First-principles data

Compound & Symmetry & System & Theory & Remark & Result \\
\hline
α-cristobalite SiO$_2$ (101) with a trimethylsiloxy grafting density of 2.4 nm⁻² and a surface OH density of 2.4 nm⁻² & - & P atom (in a molecule with no bond to the surface; bonded to 3 O and C) of intact adsorbed BuPO3H2, coverage 0.61 per nm² & r2SCAN on r2SCAN+rVV10 geometries & one of several forms of this termination & Bader atomic charge q(P) in the electronic ground state 3.50 e; q$_{Bader}$(P) with the core hole (hole charge included) 2.79 e; increase in the adsorbate's Bader electron population with the core hole (an overestimate of the charge transfer) 0.11 \\
Rh & No. 225 & P_Rh at the (111) CTB & r2SCAN meta-GGA & - & Bader charge of P at the site nearest the fault plane -0.09 e; Bader charge on P in the bulk-like region far from the fault -0.08 e; relaxation volume at a bulk-like site far from the fault plane -1.4 Å³ \\